[DFT (r2SCAN)] C14 Os2Ce: formation energy = -0.24 eV/atom
[r2SCAN+rVV10] SnGe8 (P-3, no. 147), (2-1-14) surface: work function = 4.64 eV
[r2SCAN+rVV10] MnLa2N3 (Immm, no. 71), (011) surface (remark: may be polar): surface energy = 1.46 J/m2
[r2SCAN+rVV10] CdHg4Te5 (P3m1, no. 156): volume = 34.8 Å³/atom